First-principles data

Formula & System & Method & Remark & Fermi level above the 4H-SiC VBM at which charge states 0 and -1 have equal formation energy [eV] \\
\hline
H_i near the interface of nitrided SiO2 with polar-face 4H-SiC & 1.2 Å into the amorphous SiO2 from interface 2, the C face, (000-1), of 4H-SiC against nitrided SiO2, bonded to 1 N at charge +1, bonded to 1 O at charge -1 & TASK & one site in one model; a metastable level in HSE06; the H stays a proton, with its electrons on the stack's own atoms; the same calculation in HSE06 missed its lab check & 1.49 \\